DFT results

HfV2Mn (Immm) was studied in HSEsol, where its calculated band gap equals 0.0 eV.

Sn4Co2Fe (#139) was studied in optB88-vdW, where its net moment equals 0.3 μB/atom.

Within PBEsol, V2HfB6 (#191) is found to have a bulk modulus of 279 GPa.

Mn3V2Si (#166) was studied in PBEsol, where its density of states within about 0.2 eV of the Fermi level equals 1.317 states/eV per atom, its spin polarisation near the Fermi level equals 38.39 %, its shear modulus (Hill average) equals 106.3 GPa, its Young's modulus (Hill average) equals 278.5 GPa, its elastic constant C11 equals 365.5 GPa and its elastic constant C12 equals 192.3 GPa.

Within r2SCAN, SnMg3BaN4 (#8) is found to have a lowest optical phonon at the zone centre (negative if imaginary) of 70.64 cm⁻¹, a mean electronic relative permittivity of 5.902 and a long-wavelength refractive index (mean over directions) of 2.429.

MoPb2CaO6 (#12) was studied in r2SCAN, where its hole mass (harmonic mean over directions) equals 0.753 m_e.

ZnRhCuTa (#119) was studied in SevenNet-l3i5 (machine-learned potential), where its elastic constant C44 equals 35.42 GPa, its Poisson's ratio (Hill average) equals 0.438, its longitudinal speed of sound in a polycrystal equals 4.231 km/s, its transverse speed of sound in a polycrystal equals 1.409 km/s and its elastic Debye temperature equals 196.1 K.

V2TaC2 (#166) was studied in r2SCAN-L, where its calculated band gap equals 0.0 eV.

ordered ZnGa0.5Al0.5 (#12) (at p = 8 GPa) was studied in r2SCAN, where its volume equals 14 Å³/atom.

AuV (#65) was studied in BEEF-vdW, where its density of states within about 0.2 eV of the Fermi level equals 1.176 states/eV per atom and its mean Fermi velocity equals 2.442 10⁵ m/s.

Within HSE06, PbZnP2 (#122) is found to have a volume of 24 Å³/atom.

Pt6Fe3Sc2Zr (#12) was studied in PET-OMat-S (machine-learned potential), where its energy of formation equals -0.7 eV/atom.

Within PBEsol, AlGaO3 (#161) (remark: without LO-TO splitting) is found to have a top optical phonon of 702 cm-1.

Within PET-OMAD-S (machine-learned potential), AlCsTe2 (#15) is found to have a volume of 39 Å³/atom.

Within PBEsol, WTiS2Te2 (#187) (remark: doubtful: it includes the strain energy of another functional's geometry) is found to have an energy of formation of -0.7 eV/atom.

Within TM, Ga2PtRh3 (#10) ((001) biaxial strain, ε∥ = +3%, ε⊥ = 0) is found to have a calculated band gap of 0.0 eV.

PtTiO4 (#109) (lattice fixed to that of SnPtO4) was studied in DD-r2SCANH, where its calculated band gap equals 1.9 eV.

Within HSE06, hexagonal close-packed rhodium (at p = 4 GPa) is found to have a density of states within about 0.2 eV of the Fermi level of 1.294 states/eV per atom.

Mo4W3Ta (#47) ((100) biaxial strain, ε∥ = +1.5%, ε⊥ = 0) was studied in OFR2, where its calculated band gap equals 0.0 eV.

As4S3O (#1) was studied in rVV10 (remark: without LO-TO splitting), where its top optical phonon equals 470 cm-1.

Within PBEsol, NiCaSi3 (#107) is found to have an energy of formation of -0.6 eV/atom.

PtRuSc2 (#123) ((100) biaxial strain, ε∥ = +3%, ε⊥ = 0) was studied in r2SCAN, where its calculated band gap equals 0.0 eV.

Within HSE06, BaHOBr (#186) (lattice fixed to that of SrHOBr) is found to have a mean distance to the nearest neighbour of 1.827 Å and a mean distance from the Ba site to its 3 nearest neighbours of 2.545 Å.

ZnHg2Se2Te (#119) was studied in PBEsol, where its volume equals 28 Å³/atom.